Crystal	Space group	Case	Method	Surface energy [J/m^2]
Fe3Co2B2 (010) surface	No. 65	-	r2SCAN meta-GGA	2.6
Ba5Zn3O (001) surface	No. 129	-	r2SCAN+rVV10	0.3
Pt11Ge6	C222	(131) surface	r2SCAN meta-GGA	1.0
calcium gallogermanate (Ca3Ga2Ge4O14)	No. 150	(02-21) surface plane	r2SCAN meta-GGA	1.2
Mg2Sn5Te8 (01-15) surface	No. 164	-	DFT (PBEsol)	0.2
Pd2CuAg (001) surface	No. 123	-	r2SCAN+rVV10	1.7
Mo4Zn3Al8Si (001) surface	No. 123	-	r2SCAN meta-GGA	1.9
Lu2NiSi6	C2/m	(44-1) surface, no spin	r2SCAN meta-GGA	1.6